{"compound": "Sr₃La₄C₁₄", "space_group": "Immm", "method": "DFT-r2SCAN", "reflectance contrast between polarisations at 633 nm [points]": 33, "⟨ε2^inter⟩ (λ = 800–2500 nm)": 2.3, "volume-normalized absorption cross-section of a small spherical particle in water, averaged over λ = 700–1350 nm [μm² per μm³]": 43.1, "volume-normalized absorption cross-section of a small spherical particle in water, averaged over λ = 400–700 nm [μm² per μm³]": 15.6}
{"compound": "CaYAlSi₂", "space_group": "Pnma", "method": "DFT-r2SCAN", "volume per atom [Å3/atom]": 20.8}
{"compound": "Ca₄HoAl₁₅", "space_group": "R3̄m", "method": "DFT-r2SCAN", "formation enthalpy [eV atom⁻¹]": -0.21}
{"compound": "NaBa₂CaHf₃TaO₁₂", "space_group": "P1", "method": "DFT-HSE06", "calculated Eg [eV]": 4.62}
{"compound": "Ru2TiGe", "space_group": "Fm-3m", "system": "temperature: 300", "method": "Boltzmann equation in r²SCAN", "mean relative phonon linewidth at 300 K (BTE, r2SCAN) [%]": 0.28, "relative coherence contribution to the lattice thermal conductivity at 300 K (BTE, r2SCAN) [%]": 0.46}
{"compound": "Cd₅Ga₂Sb₂S₅(172)", "space_group": "Imm2", "method": "r²SCAN+rVV10", "surface formation energy [J m-2]": 0.55}
{"compound": "Li₃AgPb₂Te₄", "space_group": "P3m1", "method": "DFT-HSE06", "calculated Eg [eV]": 1.72}
{"compound": "Li2TiSe3", "space_group": "C2/m", "system": "(10-1) surface", "method": "r²SCAN+rVV10", "surface formation energy [J m-2]": 0.46}